C₇H₁₀O₅ [P1], at a pressure of 2 GPa by MACE-MPA-0+D3(BJ) (machine-learned potential) (remark: doubtful: it relaxed to a cell whose proportions differ from the given one's by over 8%) → lowest optical phonon at the zone centre (negative if imaginary) 88.68 cm⁻¹
AgAlZrTe₄ [I4̄] by SOGGA11-X → calculated band gap 3.2 eV
La₄Sn₃ [R3̄] by SCAN+rVV10 → density of states within about 0.4 eV of the Fermi level 0.595 states/eV per atom
NiCuAl2 [Imm2] by DFT (PBEsol) → lattice constant a 2.753 Å, lattice constant b 7.774 Å, lattice constant c 4.745 Å, density 5.763 g/cm³, mean distance to the nearest neighbour 2.480 Å
Cd₅Cu [P4/mmm] by DFT (PBEsol) → density 9.046 g/cm³, mean distance to the nearest neighbour 2.905 Å, lattice constant a 3.073 Å, lattice constant c 12.16 Å, mean distance from the Cd site to its 12 nearest neighbours 3.041 Å
MoNi₃ [Pm3̄n] by optB88-vdW → energy relative to the Pmmn structure 45.31 meV/atom
LaGeNbO₆ [P3̄1c] by DFT (r2SCAN) → volume 13 Å³ per atom
La₄BiS₇ [P4̄m2] by hybrid DFT (HSE06) → density of states within about 0.4 eV of the Fermi level 0.194 states/eV per atom
GaAl₆NAs₆ [Cm] by GFN1-xTB (tight binding) → volume 20 Å³ per atom
Sr₄TiCoO₈ [Cmmm], at a pressure of 8 GPa by DFT (PBEsol) → volume 12 Å³ per atom
Ti₃Ga [I4/mmm], (001) biaxial strain, ε = +2% by WC → density of states within about 0.2 eV of the Fermi level 1.009 states/eV per atom, mean Fermi velocity 2.334 10⁵ m/s
CdGeTeO₆ [P3̄1m], (0001) biaxial strain, ε = -1% by r2SCAN+D3(BJ) → strain normal to the (0001) plane 0.893 %